DFT results

With PET-OMat-S (machine-learned potential), we obtain for ZrNb3Pd4Ga4 [Cm] a transverse wave speed c_T in a polycrystalline solid of 2.434 km/s and an elastic Debye temperature θ_D of 321.1 K.
Calculations on tetragonal CaMgTe2 [P4/mmm] with PET-OMAD-S (machine-learned potential) yield an arithmetic mean of the Voigt and Reuss shear moduli of 28.53 GPa, a modulus of elasticity (Hill average) of 71.22 GPa, a second-order elastic constant C11 of 84.19 GPa, a second-order elastic constant C12 of 37.44 GPa, a second-order elastic constant C13 of 19.94 GPa and a second-order elastic constant C33 of 101.1 GPa.
Calculations on rhombohedral cadmium carbodiimide [R-3m] (+1.5% strain along [11-20], no Poisson relaxation) with BLYP yield a calculated E_g of 2.1 eV.
Calculations on cubic Nb3Ru [Fm-3m] with PBEsol yield an electrical resistivity at 300 K of 9 μΩ cm.
With PBEsol, we obtain for Ca2HfZrSb4 [P2/m] an average volume per atom of 27 Å³ per atom.
Calculations on rhombohedral CdCu4S4Se [R3m] with PBEsol yield a ΔH_f of -0.2 eV/atom.
Calculations on rhombohedral Al4PtSi [R-3m] with PET-OMAD-S (machine-learned potential) yield a second-order elastic constant C44 of 35.85 GPa, a Voigt-Reuss-Hill Poisson ratio ν_VRH of 0.316, a speed of sound (longitudinal, polycrystalline) of 5.421 km/s, a transverse wave speed c_T in a polycrystalline solid of 2.810 km/s and an elastic Debye temperature θ_D of 362.1 K.
With r²SCAN+rVV10, we obtain for tetragonal ordered Zn0.5Cd0.5O [I-42d] (P = 12 GPa) an average volume per atom of 11 Å³ per atom.
With rMS-RPBEl, we obtain for tetragonal CoLuOP [P4/nmm] (biaxially strained by -1.5% in the (001) plane) a magnetic moment of 0.1 Bohr magnetons per atom.
With PBEsol, we obtain for orthorhombic MoN3Y [Ama2] ((010) in-plane biaxial strain of +1.5%, no out-of-plane cell relaxation) a calculated E_g of 0.9 eV.
Calculations on Cs2Li4Br5Cl [I-42m] (at 0.5 GPa) with HSE06 yield an average volume per atom of 29 Å³ per atom.
Calculations on tetragonal Ag3SbTe4 [I-42m] with PBEsol yield a N(E) within ~0.2 eV of E_F of 0.297 states/eV per atom, an arithmetic mean of the Voigt and Reuss shear moduli of 11.45 GPa, a modulus of elasticity (Hill average) of 31.78 GPa, a second-order elastic constant C11 of 57.12 GPa, a second-order elastic constant C12 of 42.87 GPa and a second-order elastic constant C13 of 42.67 GPa.
Calculations on hexagonal CrRh3 [P6_3/mmc] with optB86b-vdW yield a magnetic moment of 0.2 Bohr magnetons per atom.
With HSE06, we obtain for hexagonal AsC2GaTa4 [P-6m2] an average volume per atom of 14 Å³ per atom.
Calculations on tetragonal manganese distannide [P4/mmm] with r²SCAN+SOC (remark: not the ground state) yield a N(E) within ~0.2 eV of E_F of 0.497 states/eV per atom, a largest local spin magnetic moment μ_spin of 3.864 Bohr magnetons and a max. abs. orbital moment on a single atom of 0.026 Bohr magnetons. Measurements on MnSn2 (tetragonal, I4/mcm) find an ordered moment of 2.3 μB (for Mn, neutron diffraction).
With PBEsol, we obtain for rhombohedral ordered Sc0.25Ga0.25Al0.5N [R3m] a lowest optical-branch frequency at the BZ center (negative for an imaginary mode) of 76.94 1/cm, a mean high-frequency relative permittivity of 5.690, a static refractive index n(0) averaged over directions of 2.385 and an extraordinary minus ordinary refractive index of -0.034.
Calculations on trigonal MgN2Zn2 [P-3m1] ((0001) in-plane biaxial strain of +2%, no out-of-plane cell relaxation) with r2SCAN yield a calculated E_g of 0.6 eV.
Calculations on W2Mo3N5 [P-6m2] with PBEsol (remark: doubtful) yield an electrical resistivity at 300 K of 26 μΩ cm.
Calculations on triclinic Bi4O7 [P-1] ((001) in-plane biaxial strain of +2%, no out-of-plane cell relaxation) with PBEsol yield a lowest optical-branch frequency at the BZ center (negative for an imaginary mode) of 37.54 1/cm.
With r²SCAN+D3(BJ), we obtain for Al4S4TeSe [Cm] (-4.5% biaxial strain in the (100) plane, other dimensions held) an average nearest-neighbour interatomic distance of 2.270 angstrom, a d_min(S–first shell) of 2.170 angstrom and a d_max from S to its first coordination shell of 2.384 angstrom.
Calculations on tetragonal HfN2Ni [I4_1/amd] with PBEsol (remark: not the ground state; doubtful) yield a bulk modulus B_0 of 265 GPa.
Calculations on tetragonal In2Ni [I4/mcm] with PBEsol yield an average volume per atom of 18 Å³ per atom.
Calculations on orthorhombic Al5GaP6 [Pmm2] with HSE06 yield a calculated E_g of 2.3 eV.
Calculations on orthorhombic Al2GaNP2 [Imm2] with PBEsol yield a lowest optical-branch frequency at the BZ center (negative for an imaginary mode) of 131.6 1/cm, an average κ_L at room temperature of 23.93 W/mK and an orientation-averaged phonon thermal conductivity at room temperature for isotopically pure material of 24.34 W/mK.